## amorphous InGaZnO_x (In/Ga/Zn molar ratio 4/1/1), In atom (with a share of the trapped electrons; neighbours O at 2.17, 2.24, 2.39 and 2.42 Å; nearest metal In at 3.04 Å; 3.83 Å from the defect) at interstitial H (charge -1; as a hydroxyl; nearest metals Ga at 2.4 Å, In at 2.6 Å, In at 2.7 Å, In at 2.8 Å and In at 3.2 Å)
DFT (r2SCAN) results
remark: not checked against measurements; a learned potential made the glass; metals trap two of the electrons, and in HSE06 such forms are almost never as stable as charge +1; includes a lasting rearrangement of the glass; without the cell's charged background, about 0.2 eV higher per unit of positive charge; with the core hole its sign may differ
In 1s binding energy shift in the initial-state approximation, relative to the In mean in the pristine film: 0.45 eV
initial-state indium 1s core-electron binding energy minus that of the same atom without the defect: 0.41 eV

## amorphous InGaZnO4 of low density (4.75 g/cm³), O atom (bonded to 2 In and 1 Ga; 3.21 Å from the defect) at interstitial H (charge +1; as a hydroxyl; nearest metals Ga at 2.5 Å, In at 2.8 Å, In at 2.9 Å, In at 3.0 Å and In at 3.0 Å)
HSE06 on r2SCAN geometries results
remark: such values missed their lab check; a learned potential made the glass; includes a lasting rearrangement of the glass
¹⁷O C_Q: 3.43 MHz

## β-Si3N4(0001) with 6.0 NH2 and 6.0 NH per nm², band of the bend of NH bonded to two Si (2 modes per cell) at the reacting site before the step N-H* + Si(nPr)Cl3 → N-Si(nPr)Cl2* + HCl, 1.5 nm² cell
r2SCAN+rVV10 results
remark: not checked against measurements
surface-normal component of the infrared intensity per cell: 20 km/mol

## the aqueous equilibrium [Ag(H2O)5]⁺ + SO4²⁻ ⇌ [Ag(SO4)(H2O)3]⁻ + 2 H2O, ligand, in any protonation state: sulfate
LC-ωPBE-D3(BJ)/SMD//B3LYP-D4 with no outer waters results
remark: the same calculation in ωB97M-V/SMD missed its lab check; the method's mean absolute error on like measurements is 8.8 log units; a structure keeps a stray imaginary mode
log₁₀ K$_{bind}$ (25 °C): 6.8

## bare RuAl(110), Br atom (in BrSi; bonded to Si) of reacted SiBr4 (split into BrSi (on Ru), 2 × Br (on Al and Ru) and Br (on Ru)), coverage 1.00 per nm²
r2SCAN on r2SCAN+rVV10 geometries results
remark: other products may be lower
Bader effective charge of bromine in the ground state: -0.66 e
Bader atomic charge q(Br) in the core-hole final state, hole charge counted: -0.04 e
ΔN$_{Bader}$ of the adsorbate (core-hole state minus ground state, overestimates charge transfer): 0.95

## breaking of the Si–F bond in Si(OH)$_2$F-F by aqueous OH⁻, 3 extra explicit H2O, [etchant] = 1 M, associative alternative to the lowest pathway found
r2SCAN-D4/SMD//B3LYP-D4 results
remark: this method missed its lab check
effective activation Gibbs energy at 25 °C (maximum rise above the lowest preceding minimum, reactants included): 52.1 kJ mol⁻¹

## H-passivated Si$_{0.5}$Ge$_{0.5}$(001)-2×1, except at the reaction site, pseudomorphic to Si with −2.0% in-plane strain, reaction Cl* + H* → HCl(g) (recombinative desorption) at neighbouring atoms of two dimers in one row (Ge-Cl and Ge-H), 2.36 nm² supercell
r2SCAN+rVV10 results
remark: a state with two lone dangling bonds may have a lower, spin-polarized form; one random arrangement of the alloy
ΔE$_{ZPE}$ of the reaction, with the products at infinite separation: -0.06 eV

## Cr-doped monoclinic ZrO$_2$ (P21/c) with Cr on 6.25% of cation sites and charge-compensating vacancies on 1.56% of O sites, zero stress, one Zr$_{30}$Cr$_2$O$_{63}$ special quasirandom structure (SQS)
DFT (LDA) results
remark: not checked against measurements
direction-averaged optical permittivity: 5.39

## perovskite (SrTiO$_3$)_4 cell with 1 H inserted interstitially and Y occupying 1 of the Ti positions, lowest-energy configuration found, zero stress, space group P1, pseudocubic axes with a ≤ b ≤ c
DFT-PBEsol results
remark: not checked against measurements; omits the quantum motion that keeps real SrTiO3 non-polar; includes local shifts around the defects
mean Ti polar displacement along the a axis: 0.006 Å
site-averaged Ti polar displacement δ$_b$: 0.026 Å
average Ti polar off-centering along c: 0.140 Å

## a shorted capacitor of polar (Pca21) Hf0.5Zr0.5O2 (001) between Mo(110) electrodes, 8 cation planes thick, ordered alloy, bcc Mo strained to fit the film, abrupt single-domain model, polarization counted from cubic fluorite, with 1/2 H added for each outermost cation at its top interface, polarized toward the top interface, at the interface that the polarization points toward
r2SCAN+rVV10 results
remark: not checked against measurements
furthest extent of the film's oxygen beyond its last cation layer towards the electrode: 0.87 Å

## Fd-3m Si with [Sb_Si] = 1.5×10²¹ cm⁻³ (3.12% of lattice sites), periodically repeated neutral dopants, lattice constants fixed at the undoped r2SCAN values, no SOC
LAK on r2SCAN geometries results
remark: the same calculation in HSE06 missed its lab check
rigid-band electron optical effective mass of the undoped host at equal carrier density: 0.388 m0
unscreened plasma frequency ħω_p (rigid-band model of the undoped host, same electron density): 2.35 eV

## atomic H adsorbed on Al/Ni-terminated NiAl(110) precovered with 4.3 CN per nm², supercell area of 0.94 nm²
rev-vdW-DF2 results
remark: the search may have missed a lower arrangement of the layer
minimum adsorbate–surface H–Ni distance: 1.69 Å
minimum adsorbate–surface H–Al distance: 1.94 Å

## hydroxylated ($\bar{1}$11) surface of monoclinic HfO$_2$ with 2.3 terminal and 2.3 bridging OH groups per nm², B atom (in B2H6; bonded to 3 H, and to O of the surface) of reacted B2H6 (rearranged), coverage 0.76 × 10¹⁴ cm⁻²
PBEsol ΔSCF on r2SCAN+rVV10 geometries results
remark: not checked against measurements; other products may be lower
B 1s CLS vs. the B site with 4 H and one B as bonded neighbors in gas-phase B$_2$H$_6$: -1.31 eV

## methylated a-SiO$_2$ (SiOCH model) with 2.8 Si-CH$_3$ and 1.4 OH per nm², reaction O-H* + Ru(EtCp)2 → O-Ru(EtCp)* + EtCpH (Ru(EtCp)2 = bis(ethylcyclopentadienyl)ruthenium) at a full inhibitor layer of 1,3-dimethylimidazol-2-ylidene (bound by IMe + H* → C5H9N2*; 0.7 per nm²), surface cell area 1.45 nm²
ωB97M-V//r2SCAN+rVV10 results
remark: not checked against measurements; one patch of a glass that a learned potential made; the slab may have a lower form
energy of the transition state with respect to the separated reactants: 1.65 eV
E$_{TS}$ − E$_{IS}$, with the adsorbed state as initial state (IS): 2.63 eV
inhibitor-induced shift in transition-state energy (inhibited minus uninhibited surface, each at its best site): 0.21 eV
reaction energy to the adsorbed products, relative to the separated reactants: 0.67 eV
reaction energy including product desorption, relative to the separated reactants: 2.20 eV

## H loss from NH$_2$* to form NH* and H* on the Si-terminated (112) facet of tetragonal-phase MoSi$_2$ already carrying 16.9 Si adatoms per nm², supercell area of 1.24 nm²
r2SCAN+rVV10//rev-vdW-DF2 results
remark: the same calculation in rev-vdW-DF2 missed its lab check on clean surfaces' barriers; the layer has a lower arrangement that the search missed; the surface itself rearranges; the layer rearranges into a lower form than its reference
E$_{TS}$(covered) − E$_{TS}$(clean), both relative to the gas phase: -0.54 eV

## Si, S$_{Si}$–Ni$_{i}$ complex, spin magnetic moments of 1 and 0 μB in charge states +1 and 0, respectively, metastable in charge state +1
DFT (r2SCAN) results
remark: it has rearranged away from the named sites; such barriers missed their lab check, and real ones can be far lower
electron capture barrier from Marcus theory (initial charge state +1): 0.20 eV
E$_b$ (Marcus), hole capture, q = 0: 0.01 eV

## the reaction CH2NH* → CH2N* + H* on Mo(110)
harmonic transition-state theory on rev-vdW-DF2 results
remark: this method missed its lab check on barriers
decadic logarithm of the forward rate coefficient in s⁻¹ at 200 °C: 4.0
decadic logarithm of the forward rate coefficient in s⁻¹ at 300 °C: 5.7
decadic logarithm of the forward rate coefficient in s⁻¹ at 400 °C: 6.8
log10 of the backward rate constant in site⁻¹ s⁻¹ at 300 °C and unit coverages: -0.5
base-10 logarithm of the reactive sticking coefficient at 300 °C: 0.0

## hydrolysis of the Si–H bond of SiH$_2$F-H in water, associative pathway in pure water, 3 extra explicit H2O
r2SCAN-D4/SMD//B3LYP-D4 results
remark: this method missed its lab check
relative Gibbs energy of the pre-reactive complex (25 °C, separated reactants as zero): 20.8 kJ mol⁻¹
ΔG for forming the first intermediate, an adduct, from the separate reactants at 25 °C: 16.9 kJ mol⁻¹
Gibbs free energy of the second intermediate (adduct) relative to the separated reactants at 25 °C: 51.7 kJ mol⁻¹
Gibbs energy of the third transition state relative to the separated reactants (Si-H breaks and H transfer, 25 °C): 51.1 kJ/mol
ΔG(separated reactants → product complex) at 25 °C: -75.7 kJ mol⁻¹

## aqueous cleavage of the Si-Si bond of Si(AsH2)(SiH3)(OH)-SiH3 (a cluster model of silicon with arsenic) by HF2⁻, plus 3 explicit H2O, etchant conc. 1 M, proceeding associatively
PBE0-D3(BJ)/SMD//B3LYP-D4 results
remark: this method missed its lab check; the change with temperature is unreliable
log10 of the Eyring rate constant per bond (s⁻¹) at 80 °C and 1 M etchant: -0.1

## Co-doped polar orthorhombic Hf$_{0.5}$Zr$_{0.5}$O$_2$ (Pca2₁) with Co on 3.12% of cation sites and charge-compensating vacancies on 1.56% of O sites, 0 GPa, Zr$_{16}$Hf$_{15}$CoO$_{63}$ quasirandom supercell, single configuration, single domain, 1-axis on the long axis, 3-axis on the polarization vector as defined from cubic fluorite
r2SCAN+rVV10 results
remark: not checked against measurements
stiffness matrix element C44: 86 GPa
stiffness matrix element C55: 85 GPa
stiffness matrix element C66: 122 GPa

## protolytic elimination of HBr from TiBr$_4$ + HCOOH to form Ti(HCOO)Br$_3$ in the gas phase
ωB97X-D3(BJ) results
r(Ti–Br) of the reacting bond in the first reactant: 2.30 Å
MBO of the reacting Ti–Br bond in reactant 1: 1.24
first reactant's Hirshfeld charge on titanium: 0.30 e
bond distance d(H–O) (reactant 2, reacting bond): 0.97 Å
Mayer bond order of the second reactant's reacting hydrogen–oxygen bond: 0.95

## reaction SiF* → F* + Si* on Si-terminated MnP-type RhSi(011) (axes b < a < c)
harmonic transition-state theory on optB88-vdW//rev-vdW-DF2 results
remark: the same calculation in rev-vdW-DF2 missed its lab check on barriers
decadic logarithm of the forward rate coefficient in s⁻¹ at 200 °C: 6.7
decadic logarithm of the forward rate coefficient in s⁻¹ at 300 °C: 7.7
decadic logarithm of the forward rate coefficient in s⁻¹ at 400 °C: 8.5
log10 of the backward rate constant in site⁻¹ s⁻¹ at 300 °C and unit coverages: 4.7

## first intermediate in the aqueous cleavage of the Si-N bond of Si(NHSiH3)2F-NHSiH3 (a cluster model of silicon nitride) by acid hydrolysis with H3O⁺, 3 further explicit waters, etchant at 1 mol/L, associative path; at this point: adduct
B3LYP-D4/C-PCM results
length of the Si–N bond to the leaving group: 1.711 Å
Si–O bond distance (new bond): 1.893 Å
angle θ between the newly formed bond and the bond to the leaving group (LG): 90 deg

## SiH$_3$CH$_2$CHCH$_2$ adsorbed on NiSi(111) exposing both Ni and Si atoms
optB88-vdW//rev-vdW-DF2 results
remark: the same calculation in rev-vdW-DF2 missed its lab check on binding energies; some starts fell apart, so it may be short-lived
ΔG$_{ads}$ (harmonic approximation, 200 °C, 10 Pa): -0.33 eV
ΔG$_{ads}$ (harmonic approximation, 300 °C, 10 Pa): -0.04 eV
ΔG$_{ads}$ (harmonic approximation, 400 °C, 10 Pa): 0.25 eV

## reaction Zn(NCO)$_2$(g) + e⁻ → Zn(NCO)⁺(g) + NCO(g) + 2e⁻
ωB97M-V//ωB97X-D3(BJ) results
remark: not checked against measurements
0 K thermochemical threshold energy: 13.26 eV

## amorphous WO3 with 4.1 OH per nm² (a model of tungsten's native oxide), reaction OH* + Hacac → acac* + H2O (Hacac = acetylacetone (enol)), 1.46 nm² cell, gas at 10 Pa
transition-state theory on r2SCAN+rVV10 results
remark: this method missed its lab check on sticking probabilities; one patch of a glass that a learned potential made; with estimated vibrations
Arrhenius activation energy referenced to the adsorbed state at 250 °C: 1.36 eV
log10(A / s⁻¹) for the reaction from the adsorbed state at 250 °C: 13.0
log10 k$_{fwd}$ (k$_{fwd}$ in s⁻¹, adsorbed reactant) at 250 °C: -0.1
base-10 logarithm of the reactive sticking coefficient, 250 °C: -9.7

## gas-phase reaction ZnBr2 + H2S → ZnBr(SH) + HBr
transition-state theory on ωB97M-V//PBE0-D3(BJ) results
remark: not checked against measurements; the saddle lies below the separated products; the barrier from the reactants' complex may be much higher
log10 of the effective first-order rate constant in s⁻¹ for 100 Pa of coreactant at 200 °C: -1.5
log10 of the effective first-order rate constant in s⁻¹ for 100 Pa of coreactant at 300 °C: -0.6
log10 of the effective first-order rate constant in s⁻¹ for 100 Pa of coreactant at 400 °C: 0.1

## the gas-phase abstraction Cu(acac)2 + OH → Cu(CH3C(O)CHC(CH2)O)(acac) + H2O, acac: acetylacetonate
ωB97X-D3(BJ) results
entropy of activation along the spin-triplet route from free reactants at 298 K (1 bar standard state): -132.9 J/(mol K)
ZPE(TS) − ZPE(separated reactants) for the triplet channel: -5.3 kJ mol⁻¹

## gaseous SeH(OtBu), name: (tert-butoxo)hydridoselenium
binary-encounter-Bethe (BEB) theory on Hartree-Fock orbitals with an ωB97M-V threshold results
remark: not checked against measurements
σ$_{ion}$ (total, electron impact, 70 eV): 16.0 Å²
σ$_{ion}$ (total, electron impact, 100 eV): 15.6 Å²
σ$_{ion}$ (total, electron impact, 200 eV): 12.4 Å²
σ$_{ion}$ (total, electron impact, 500 eV): 7.25 Å²
σ$_{ion}$ (total, electron impact, 1000 eV): 4.39 Å²

## bare Pt(111) surface, MoCl5 adsorbed on a full inhibitor layer of ethanol (bound by EtOH → C2H5O* + ½ H2; 4.2 per nm²), less one molecule per cell,, surface cell area 1.67 nm²
transition-state theory on r2SCAN+rVV10 results
remark: not checked against measurements; with estimated vibrations
Arrhenius activation energy for molecular desorption (400 °C): 1.78 eV
log10 of the attempt frequency for molecular desorption in s⁻¹ at 400 °C: 18.2
log10 of the rate constant for non-dissociative desorption in s⁻¹ at 250 °C: 1.0
log10 of the rate constant for non-dissociative desorption in s⁻¹ at 400 °C: 4.8
log10 of the rate constant for non-dissociative desorption in s⁻¹ at 550 °C: 7.3

## WSi$_2$ (I4/mmm), randomly located tungsten vacancy defects (V_W), W-site fraction 17%, overall site fraction 5.8/100
DFT-PBEsol results
DOS at E$_F$: 0.14 states/(eV atom)

## perovskite CaTiO$_3$:Y,Ta (1 Y_Ti + 1 Ta_Ti per 8 f.u.), lowest-energy configuration found, zero stress, space group P1, pseudocubic axes with a ≤ b ≤ c
DFT (LDA) results
remark: not checked against measurements; includes local shifts around the defects
mean Ti polar displacement along the a axis: 0.031 Å
site-averaged Ti polar displacement δ$_b$: 0.010 Å
average Ti polar off-centering along c: 0.009 Å